Computed values

formula	symmetry	case	functional	remark	result
Al8Ga4PtCoLa2	I4/mmm, no. 139	-	vdW-DF3-opt1	-	volume per atom 18.3 A^3/atom
Au3Pd3V2	Fmmm, no. 69	-	WC	-	magnetization M 0.65 μ_B/atom
IrCaNaH6	P4/nmm, no. 129	+1.6% (001) biaxial strain	r2SCAN meta-GGA	-	average electron effective mass 0.54 m_e
γ-glycine (C2H5NO2)	-	-	rVV10	-	average electron effective mass 2.28 m_e
Cu2Te (copper(I) telluride)	P21/c, no. 14	-	HSE06+D3(BJ)	doubtful: it includes the strain energy of another functional's geometry	energy relative to the C2/m phase -32.53 meV atom⁻¹
Sn2Ge5Se7	R-3m, no. 166	+1.5% (0001) biaxial strain	r2SCAN meta-GGA	-	cell length a 4.105 Å; lattice parameter c 68.93 Å; D_calc 5.712 g/cm³; mean nearest-neighbour (NN) spacing 2.873 Å; shortest Ge–neighbor distance in the first coordination shell 2.841 Å; longest Ge–neighbour distance in the first coordination sphere 2.849 Å
Sr4Ca4Mg3Ag	P1	-	SCAN+rVV10	-	density of states within about 0.4 eV of the Fermi energy 0.989 states/eV per atom
In6AlP3As4	R3m	at 1 GPa	r2SCAN meta-GGA	-	volume per atom 21.0 A^3/atom